First-principles data

tetragonal LaCuSb2O7Cl (P4/mmm, no. 123) (12 GPa) was studied in r2SCAN, where its change in volume equals -7.148 %. trigonal Cr2MoSe4Te2 (P3m1, no. 156) (1.5 GPa) was studied in r2SCAN+rVV10 (remark: not the ground state; doubtful), where its change in volume equals -3.601 %. orthorhombic K2HfHF5 (Amm2, no. 38) (16 GPa) was studied in HSE06, where its change in volume equals -16.83 %. Within r2SCAN+D3(BJ), monoclinic C2H6Hg (P21/c, no. 14) (1.5 GPa) is found to have a change in volume of -11.29 %. rhombohedral CAl4Cl6O (R3m, no. 160) (2 GPa) was studied in HSE06+D3, where its change in volume equals -12.45 %. Within r2SCAN, Pd8Al (I4/mmm) (at 1.5 GPa) is found to have a change in volume of -0.798 %. Within r2SCAN, rhombohedral bismuth telluride Bi8Te3 (R-3m, no. 166) (4 GPa) is found to have a change in volume of -9.380 %. Fe3NiSi4 (R3) (at 7.5 GPa) was studied in PBEsol, where its change in volume equals -2.994 %. triclinic C7H10N2O2 (P-1, no. 2) (2 GPa) was studied in r2SCAN+D3(BJ) (remark: doubtful: two programs disagree under rVV10), where its change in volume equals -10.04 %. rhombohedral SbN9 (R-3, no. 148) (2 GPa) was studied in HSE06+D3, where its change in volume equals -10.40 %. Within r2SCAN+D3(BJ), trigonal VWS3Se (P3m1, no. 156) (4 GPa) is found to have a change in volume of -6.691 %. triclinic pentacene (C22H14) (P-1, no. 2) (0.5 GPa) was studied in HSE06+D3, where its change in volume equals -3.687 %. rhombohedral scandium tungsten oxide Sc6WO12 (R-3, no. 148) (1.5 GPa) was studied in r2SCAN, where its change in volume equals -0.810 %. hexagonal Ca-Au-Bi compound CaAuBi (P63/mmc, no. 194) (8 GPa) was studied in r2SCAN, where its change in volume equals -13.20 %. Within r2SCAN, rhombohedral Ti-Ni compound Ti3Ni4 (R-3, no. 148) (9 GPa) is found to have a change in volume of -4.428 %. Within r2SCAN+D3(BJ), orthorhombic oxygen difluoride (OF2) (Pnma, no. 62) (2 GPa) (remark: doubtful: the pseudopotential, basis or grid may have caused an error) is found to have a change in volume of -11.13 %. rhombohedral Fe-Co-Al compound Fe3Co2Al3 (R3m, no. 160) (9 GPa) was studied in PBEsol, where its change in volume equals -3.985 %. Within r2SCAN, tetragonal Ti-Mn-Co compound Ti6MnCo (I4/mmm, no. 139) (4.5 GPa) is found to have a change in volume of -3.008 %. rhombohedral SiGe4 (R-3m, no. 166) (3 GPa) was studied in HSE06, where its change in volume equals -3.561 %. tetragonal cesium rubidium palladium hydride CsRb3Pd2H8 (P-4, no. 81) (2 GPa) was studied in HSE06, where its change in volume equals -11.28 %. Within r2SCAN, rhombohedral yttrium tungsten oxide Y6WO12 (R-3, no. 148) (4 GPa) is found to have a change in volume of -2.390 %. TaS2 (R-3m) (at 6 GPa) was studied in r2SCAN+D3(BJ), where its change in volume equals -8.982 %. Within r2SCAN, tetragonal Nb-Mo compound NbMo7 (P4/mmm, no. 123) (20 GPa) is found to have a change in volume of -6.467 %. Within r2SCAN, Co5Pd3 (R3m) (at 2.5 GPa) is found to have a change in volume of -1.290 %. Within r2SCAN, BaSrHg2Sb2 (P-3m1) (at 4 GPa) is found to have a change in volume of -9.300 %. Within PBEsol, tetragonal CaMnAsH (P4/nmm, no. 129) (10 GPa) is found to have a change in volume of -10.92 %. Within r2SCAN+rVV10, tetragonal GeSn2Zn3O6 (P4mm, no. 99) (1 GPa) is found to have a change in volume of -2.923 %. rhombohedral Ti3NbC2N2 (R-3m, no. 166) (9 GPa) was studied in r2SCAN, where its change in volume equals -2.908 %. triclinic In7N3Sb2As2 (P1, no. 1) (2 GPa) was studied in r2SCAN, where its change in volume equals -2.514 %. Within r2SCAN, tetragonal Zr-Pt-Cu compound ZrPt6Cu (P4/mmm, no. 123) (4 GPa) is found to have a change in volume of -1.583 %. trigonal Mg3Zn3S2Se4 (P3m1, no. 156) (2 GPa) was studied in HSE06, where its change in volume equals -3.134 %. Within r2SCAN, VPd6In (P4/mmm) (at 5 GPa) is found to have a change in volume of -2.676 %.